{"formula": "K3Ga2As2", "sg": "Immm", "xc": "r2SCAN+rVV10", "position of the reflectivity dip [nm]": 490, "reflectance at the dip [%]": 26}
{"formula": "tetragonal barium rhodium silicide BaRh₂Si₂", "sg": "I4/mmm, no. 139", "xc": "r2SCAN", "position of the reflectivity dip [nm]": 420, "reflectance at the dip [%]": 37}
{"formula": "L12 ThRh₃", "xc": "r2SCAN", "position of the reflectivity dip [nm]": 460, "reflectance at the dip [%]": 13}
{"formula": "tetragonal Sr-Pt-Zn compound SrPt₂Zn₉", "sg": "I4₁/amd, no. 141", "xc": "r2SCAN", "position of the reflectivity dip [nm]": 470, "reflectance at the dip [%]": 54}
{"formula": "monoclinic Ba4 I4 S1", "sg": "C2/m, no. 12", "xc": "r2SCAN+rVV10", "position of the reflectivity dip [nm]": 570, "reflectance at the dip [%]": 4}
{"formula": "Hf2MoIr", "sg": "Fm-3m", "xc": "r2SCAN", "position of the reflectivity dip [nm]": 510, "reflectance at the dip [%]": 47}
{"formula": "monoclinic Ti-Rh-Pt compound Ti₄Rh₃Pt₂", "sg": "C2/m, no. 12", "xc": "r2SCAN", "position of the reflectivity dip [nm]": 570, "reflectance at the dip [%]": 54}
{"formula": "CaIr4Sn6", "sg": "I-42m", "xc": "r2SCAN", "position of the reflectivity dip [nm]": 450, "reflectance at the dip [%]": 46}
{"formula": "orthorhombic Pd-Zn-Al compound Pd₆ZnAl", "sg": "Cmmm, no. 65", "xc": "r2SCAN", "position of the reflectivity dip [nm]": 650, "reflectance at the dip [%]": 56}
{"formula": "orthorhombic Sr-Zn-Sn compound Sr₂Zn₃Sn", "sg": "Fmmm, no. 69", "xc": "r2SCAN", "position of the reflectivity dip [nm]": 440, "reflectance at the dip [%]": 32}
{"formula": "rhombohedral Ge1 La1 Se1 Y1", "sg": "R3m, no. 160", "xc": "r2SCAN+rVV10", "position of the reflectivity dip [nm]": 580, "reflectance at the dip [%]": 31}
{"formula": "MgTaZn2", "sg": "P4/mmm", "xc": "r2SCAN", "position of the reflectivity dip [nm]": 580, "reflectance at the dip [%]": 49}
{"formula": "tetragonal rubidium silver bromide RbAg₂Br₄", "sg": "P4₂/mmc, no. 131", "xc": "r2SCAN+rVV10", "position of the reflectivity dip [nm]": 530, "reflectance at the dip [%]": 3}
{"formula": "Sr2NiCu3Ge4", "sg": "P-4m2", "xc": "r2SCAN", "position of the reflectivity dip [nm]": 450, "reflectance at the dip [%]": 35}
{"formula": "rhombohedral scandium hafnium zirconium nitride Sc₄Hf₃ZrN₈", "sg": "R3̄m, no. 166", "xc": "r2SCAN", "position of the reflectivity dip [nm]": 470, "reflectance at the dip [%]": 1}
{"formula": "GdMg2", "sg": "Fd-3m", "xc": "r2SCAN", "position of the reflectivity dip [nm]": 470, "reflectance at the dip [%]": 48}